Computed values

Within LAK on r2SCAN geometries, a Zn atom (neighbours O at 1.93, 2.04 and 2.11 Å; H at 1.70 Å; nearest metal Zn at 2.73 Å; 1.7 Å from the defect) at an O vacancy holding one H (charge +1; as H on metal; the missing O was bonded to 1 In and 2 Zn; nearest metals Zn at 1.9 Å, In at 1.9 Å, Zn at 2.4 Å, In at 3.4 Å and In at 3.5 Å) in a-InZnO (In:Zn = 2:1) (remark: such values missed their lab check; a learned potential made the glass) is found to have a ⁶⁷Zn quadrupolar coupling constant C_Q of 20.2 MHz and a quadrupolar asymmetry of 0.62.
A Zn atom (bonded to 4 O at 1.92 to 2.05 Å) in amorphous In-Ga-Zn oxide (In:Ga:Zn = 1:3:6) (defect-free, quenched sample 8) was studied in r2SCAN with semicore states (remark: such values missed their lab check; a learned potential made the glass), where its ⁶⁷Zn quadrupolar coupling constant C_Q equals 17.6 MHz.
Within LAK on r2SCAN geometries, a Zn atom (bonded to 4 O; 4.00 Å from the defect) at an O vacancy holding one H (charge +1; as H on metal; the missing O was bonded to 4 Zn; nearest metals Zn at 1.9 Å, Zn at 2.0 Å, Zn at 2.1 Å, Zn at 3.1 Å and Zn at 3.1 Å) in amorphous In-Zn oxide (In:Zn = 1:5) (remark: such values missed their lab check; a learned potential made the glass) is found to have a ⁶⁷Zn quadrupolar coupling constant C_Q of 22.9 MHz.
A Zn atom (bonded to 4 O; 2.92 Å from the defect) at an O vacancy holding one H (charge +1; as H on metal; the missing O was bonded to 5 Zn; nearest metals Zn at 2.1 Å, Zn at 2.1 Å, Zn at 2.4 Å, Zn at 2.4 Å and Zn at 2.8 Å) in a-GaZnO (Ga:Zn = 1:5) was studied in r2SCAN meta-GGA (remark: such values missed their lab check; a learned potential made the glass), where its ⁶⁷Zn quadrupolar coupling constant C_Q equals 35.2 MHz and its quadrupolar asymmetry equals 0.24.